First-principles data

VZnAl2 [I-4m2] was studied in r²SCAN, where its abs(C_Q) for Zn equals 7.22 MHz and its highest ν_NQR(Zn) equals 2.16 MHz.
Within r²SCAN, Ba2Au4AlGe3 [P-4m2] is found to have an abs(C_Q) for Al of 5.71 MHz and a highest ν_NQR(Al) of 1.71 MHz.
Within r²SCAN, Ba2ZnN2 [I4/mmm] is found to have an abs(C_Q) for Zn of 60.5 MHz, a highest ν_NQR(Zn) of 18.2 MHz, a N-site V_zz of 2.34 ×10²¹ V/m², an EFG asymmetry parameter η at the N site of 0.00, an abs(C_Q) for N of 1.16 MHz and a highest ν_NQR(N) of 0.867 MHz.
CaZrAs [I4/mmm] was studied in r²SCAN, where its abs(C_Q) for Zr equals 4.34 MHz, its highest ν_NQR(Zr) equals 1.27 MHz, its As-site V_zz equals 1.40 ×10²¹ V/m², its EFG asymmetry parameter η at the As site equals 0.00, its abs(C_Q) for As equals 10.5 MHz and its highest ν_NQR(As) equals 5.26 MHz.
Within r²SCAN, RbCuMgF6 [Imma] is found to have an abs(C_Q) for Cu of 23.6 MHz, a highest ν_NQR(Cu) of 11.8 MHz, a Mg-site V_zz of -1.49 ×10²¹ V/m², an EFG asymmetry parameter η at the Mg site of 0.30, an abs(C_Q) for Mg of 7.19 MHz and a highest ν_NQR(Mg) of 2.12 MHz.
Li4BeN2 [R-3m] was studied in r²SCAN, where its abs(C_Q) for N equals 0.485 MHz and its highest ν_NQR(N) equals 0.364 MHz.
Sr6Ca2CoFe7O24 [Cmm2] was studied in r2SCAN+U, where its abs(C_Q) for Co equals 121 MHz and its highest ν_NQR(Co) equals 26.0 MHz.
Sr2Ni(BO3)2 [C2/m] was studied in r2SCAN+U, where its abs(C_Q) for Ni equals 20.5 MHz, its highest ν_NQR(Ni) equals 10.2 MHz, its B-site V_zz equals 2.66 ×10²¹ V/m², its EFG asymmetry parameter η at the B site equals 0.04, its abs(C_Q) for B equals 2.61 MHz and its highest ν_NQR(B) equals 1.31 MHz.
ScTi2 [Cmcm] was studied in r²SCAN, where its abs(C_Q) for Ti equals 4.79 MHz and its highest ν_NQR(Ti) equals 0.996 MHz.
Co(N2H5)2(SO4)2 [P-1] was studied in r2SCAN+U+rVV10, where its abs(C_Q) for S equals 1.05 MHz and its highest ν_NQR(S) equals 0.562 MHz.
Within r²SCAN, KBaAmWO6 [F-43m] is found to have an abs(C_Q) for Ba of 5.99 MHz, a highest ν_NQR(Ba) of 3.00 MHz, a W-site V_zz of -1.76 ×10²¹ V/m², an EFG asymmetry parameter η at the W site of 0.09, an O-site V_zz of -1.55 ×10²¹ V/m² and an EFG asymmetry parameter η at the O site of 0.33.
MgHf4InN2 [P-6m2] was studied in r²SCAN, where its abs(C_Q) for In equals 420 MHz, its highest ν_NQR(In) equals 69.9 MHz, its N-site V_zz equals -0.31 ×10²¹ V/m², its EFG asymmetry parameter η at the N site equals 0.00, its abs(C_Q) for N equals 0.154 MHz and its highest ν_NQR(N) equals 0.116 MHz.
Ba2BiSb2 [Immm] was studied in r2SCAN+rVV10, where its abs(C_Q) for Bi equals 1296 MHz, its highest ν_NQR(Bi) equals 214 MHz, its Sb-site V_zz equals 35.9 ×10²¹ V/m², its EFG asymmetry parameter η at the Sb site equals 0.95, its abs(C_Q) for Sb equals 471 MHz and its highest ν_NQR(Sb) equals 126 MHz.
ZrTi2O [Cmmm] was studied in r²SCAN, where its abs(C_Q) for Ti equals 13.6 MHz, its highest ν_NQR(Ti) equals 2.86 MHz, its O-site V_zz equals -0.25 ×10²¹ V/m², its EFG asymmetry parameter η at the O site equals 0.53, its abs(C_Q) for O equals 0.152 MHz and its highest ν_NQR(O) equals 0.044 MHz.
Ba2Rh5Sb4 [Fmmm] was studied in r²SCAN, where its abs(C_Q) for Sb equals 200 MHz and its highest ν_NQR(Sb) equals 57.6 MHz.
CrNi9In2 [P4/mmm] was studied in r²SCAN, where its abs(C_Q) for In equals 4.98 MHz and its highest ν_NQR(In) equals 0.830 MHz.
Within r²SCAN, Mg2CuAu4 [I4/mmm] is found to have an abs(C_Q) for Cu of 12.1 MHz and a highest ν_NQR(Cu) of 6.07 MHz.
Within r2SCAN+rVV10, KTcBr3 [C2/m] is found to have an abs(C_Q) for Tc of 112 MHz and a highest ν_NQR(Tc) of 18.7 MHz.
Within r²SCAN, Ti3Mn2Ga [P4/mmm] is found to have an abs(C_Q) for Ga of 14.6 MHz and a highest ν_NQR(Ga) of 7.30 MHz.
Within r²SCAN, Ba2CeRuO6 [Fm-3m] is found to have an abs(C_Q) for Ru of 166 MHz, a highest ν_NQR(Ru) of 49.9 MHz, an O-site V_zz of 4.44 ×10²¹ V/m², an EFG asymmetry parameter η at the O site of 0.22, an abs(C_Q) for O of 2.75 MHz and a highest ν_NQR(O) of 0.816 MHz.
Within r2SCAN+rVV10, C13H17NOS [P-1] is found to have an abs(C_Q) for N of 3.24 MHz, a highest ν_NQR(N) of 2.53 MHz, a S-site V_zz of -19.8 ×10²¹ V/m², an EFG asymmetry parameter η at the S site of 0.89, an abs(C_Q) for S of 33.2 MHz and a highest ν_NQR(S) of 18.6 MHz.
Within r²SCAN, KTcF5 [C2/c] is found to have an abs(C_Q) for Tc of 58.0 MHz and a highest ν_NQR(Tc) of 9.60 MHz.
Within r²SCAN, Ti2NbNi2Zn2 [R-3m] is found to have an abs(C_Q) for Nb of 49.5 MHz, a highest ν_NQR(Nb) of 8.25 MHz, a Ni-site V_zz of -2.06 ×10²¹ V/m², an EFG asymmetry parameter η at the Ni site of 0.00, an abs(C_Q) for Ni of 8.06 MHz and a highest ν_NQR(Ni) of 4.03 MHz.
Within r²SCAN, MoMnGa [I4mm] is found to have an abs(C_Q) for Mn of 6.69 MHz, a highest ν_NQR(Mn) of 2.01 MHz, a Ga-site V_zz of -4.51 ×10²¹ V/m², an EFG asymmetry parameter η at the Ga site of 0.00, an abs(C_Q) for Ga of 18.7 MHz and a highest ν_NQR(Ga) of 9.33 MHz.